According to r2SCAN+rVV10, HfSiS (001)/LaSF (001) has a shortest nearest-neighbour distance across the interface of 3.25 Å and a dipole potential step across the interface of -0.0851 eV.